formula; symmetry; method; remark; energy of formation [eV/atom]
lithium gallium selenide (LiGaSe2); #49; PET-OMat-S (machine-learned potential); doubtful: it includes the strain energy of another functional's geometry; -0.81
Au4Ga3Bi3; #156; DFT (PBEsol); -; -0.11